DFT results

We ran r2SCAN+rVV10 on P42/mnm RuIn3(001)/I-42m Zr3GeO8(001) and found that its work of separation is 0.66 J/m², its shortest distance across is 2.27 Å and its interface dipole is 0.24 eV. When an a-SiO2/mostly crystalline HfO2 interface with a 75/25 Gd/Mg mixed-oxide layer is calculated with DFT (r2SCAN) (remark: a learned potential made the glass), the threshold shift is -0.456 V, the added thickness is 2.349 Å and the energy per cation from its crystalline oxide is -0.079 eV. When Pd(111) on Ta2O5(110) (B-type pentoxide structure) is calculated with r2SCAN+rVV10 with HSE06 band edges, the electron barrier is 2.37 eV. When Be(0001) on TiSi2(001) (C54 structure) is calculated with r2SCAN+rVV10 (remark: this method failed its lab check), the work of separation is 2.84 J/m², the work of adhesion (at most twice the metal's surface energy) is 2.84 J/m² and the contact angle is 65 degrees. When I41/amd ZrSiO4(110) on top of C2/c YNbO4(010) is calculated with r2SCAN+rVV10 with HSE06 band edges, the valence offset (film less substrate) is -0.21 eV and the conduction offset (film less substrate) is 1.10 eV. When P4/mbm Hf3Si2(111) on P4/nmm AgLaOS(103) is calculated with r2SCAN+rVV10, the shortest distance across is 2.03 Å and the interface dipole is 0.12 eV. We ran r2SCAN+rVV10 on a PtTeS/PtSeTe heterobilayer (remark: unreliable, as it has next to no gap) and found that its binding energy is 16.35 meV/Å², its spacing is 3.387 Å and its interface dipole is 0.568 eV. We ran r2SCAN+rVV10 with HSE06 band edges on I-42d AgInSe2(103) on top of I-42d CuAlTe2(103), lattice match 2 (remark: not checked against measurements) and found that its valence offset (film less substrate) is -0.45 eV and its conduction offset (film less substrate) is -1.68 eV.